| Formula | Symmetry | Case | Functional | Result |
|---|---|---|---|---|
| Sc3Co2Zn3 | P-62m | neutral Zn vacancy, 24-atom cell | r2SCAN+rVV10 | density of states within about 0.4 eV of the Fermi level 0.710 states/eV per atom |
| (100)-oriented orthorhombic Y2Rh2Zn surface | Immm | d_slab = 10.2 Å | DFT-HSE06 | work function 3.38 eV |